Crystal & System & Functional & Remark & Gallium-71 quadrupolar coupling C_Q [MHz] \\
\hline
InGaZnO$_{4}$ (amorphous, low density, 5.24 g/cm³) & Ga atom (bonded to 4 O at 1.77 to 1.93 Å), pristine structure from quench run 7 & r²SCAN with semicore states & such values missed their lab check; a learned potential made the glass & 22.5 \\